Simulation summary

According to r2SCAN+rVV10, a short-circuited TiN(001)/wurtzite Al0.67Sc0.33N(0001)/TiN(001) capacitor (8 cation planes thick, ordered alloy with zigzag chains of the rarer cation, rock-salt TiN strained to fit the film, abrupt single-domain model, at the interface that the polarization points away from) (remark: not checked against measurements; the electrode is strained by up to 5.6%) has an areal density of contacts from the film's N to the electrode's Ti of 9.6 per nm², a shortest length of contacts from the film's N to the electrode's Ti of 1.98 Å, a mean length of contacts from the film's N to the electrode's Ti of 2.18 Å, an areal density of contacts from the film's Sc to the electrode's N of 3.6 per nm², a shortest length of contacts from the film's Sc to the electrode's N of 2.62 Å and a mean length of contacts from the film's Sc to the electrode's N of 2.71 Å.